DFT results

At the r2SCAN meta-GGA level, monoclinic Fe₃Co₆Ni₂Pd₄ intermetallic (Cm, no. 8) shows a density of states within about 0.4 eV of the Fermi level of 0.944 states/eV per atom, a spin polarisation near the Fermi level of -72.53 % and a largest spin moment on one atom of 2.996 μB.